Compound & Symmetry & System & Functional & Remark & Maximum zone-center phonon frequency (no LO-TO splitting) [cm^-1] \\
\hline
Ga4Si & I4/m, No. 87 & - & MACE-MPA-0 (machine-learned potential) & doubtful: it relaxed to a cell whose proportions differ from the given one's by over 8%; without LO-TO splitting & 158 \\
ordered Ga0.5Al0.5BP2 & Pm, No. 6 & - & r²SCAN & without LO-TO splitting & 720 \\
ordered Ge0.5Sn0.5O2 & P2/c, No. 13 & - & r²SCAN & without LO-TO splitting & 790 \\
NbV3Ni8 & Immm, No. 71 & +1% biaxial strain in (001), no Poisson relaxation & GGA-PBEsol & without LO-TO splitting & 280 \\
LiTaRuSn & F-43m, No. 216 & - & GGA-PBEsol & without LO-TO splitting & 424 \\
fluorite-type PtIn2 & - & +2.25% [110] uniaxial strain, lateral dimensions fixed & GGA-PBEsol & without LO-TO splitting & 135 \\
TlScF6 & R-3, No. 148 & - & MACE-MPA-0 (machine-learned potential) & doubtful; without LO-TO splitting & 580 \\
V2Sn & I4/mmm, No. 139 & at 9 GPa & rVV10 & without LO-TO splitting & 285 \\